A Pt_Hf⁰ center (next to 1 S and 5 Se) in a sheet of Hf₂Pt₃S₇Se₃ (30-atom cell) was studied in DFT-PBEsol, where its height between the outermost atoms equals 3.432 Å, its mean outward shift of the defect site's first shell of neighbours equals -0.128 Å and its largest shift of a host atom equals 0.357 Å.
Within DFT-r2SCAN, a neutral Bi-on-S antisite in a sheet of Bi2S2Se (35-atom cell) is found to have a height between the outermost atoms of 7.453 Å, a mean outward shift of the defect site's first shell of neighbours of -0.021 Å and a largest shift of a host atom of 0.080 Å.
Within DFT-r2SCAN, a V_Pt⁰ center (next to 3 Se and 3 Te) in a sheet of Pt₃Se₄Te₂ (27-atom cell) is found to have a height between the outermost atoms of 3.126 Å, a mean outward shift of the defect site's first shell of neighbours of -0.226 Å and a largest shift of a host atom of 2.159 Å.
Within DFT-r2SCAN, a Sb_Te⁰ center (site 8 of 9) in a sheet of Sc₂Bi₂Sb₂Te₉ (30-atom cell) is found to have a height between the outermost atoms of 7.734 Å, a mean outward shift of the defect site's first shell of neighbours of -0.135 Å and a largest shift of a host atom of 0.174 Å.
Within DFT-HSE06, a neutral O vacancy (site 2 of 3) in a sheet of As2O3 (20-atom cell) is found to have a height between the outermost atoms of 2.138 Å, a mean outward shift of the defect site's first shell of neighbours of -0.231 Å and a largest shift of a host atom of 0.849 Å.
Within DFT-r2SCAN, Al substituting for Mo in a sheet of MoTe2 (25% Al) is found to have a height between the outermost atoms of 3.601 Å, a mean distance from the doped site to its 6 nearest neighbours of 2.803 Å and a change in area per atom of 5.657 %.
Within DFT-PBEsol, a slab model of the (0001) surface of Pt₃Au₂ (about 12 Å thick ({111} on the underlying cubic axes), with Pd for the outermost Pt) (remark: doubtful) is found to have a height between the outermost atoms of 9.289 Å.
Within DFT-HSE06, a V_S⁰ center (site 6 of 9) in a sheet of W₂Mo₃S₉Se (30-atom cell) is found to have a height between the outermost atoms of 3.386 Å, a mean outward shift of the defect site's first shell of neighbours of -0.005 Å and a largest shift of a host atom of 0.122 Å.